First-principles data

Within HSE06 ΔSCF on r2SCAN geometries, an In vacancy complexed with an O vacancy in InGaZnO4 (P2/m, #10) (Ga and Zn ordered in rows, charge -1, on the O site with 1 Zn at 1.98 Å and 3 In at 2.15 to 2.17 Å and the In site with 6 O at 2.15 to 2.21 Å, atom: In with 5 O at 2.08 to 2.23 Å, 2.4 Å from the defect) (remark: such values missed their lab check, which had only other elements) is found to have an In 3d binding energy shift with respect to the corresponding site in the pristine bulk of 0.16 eV and an In 3d core-level shift with respect to the site-averaged pristine bulk value of 0.13 eV.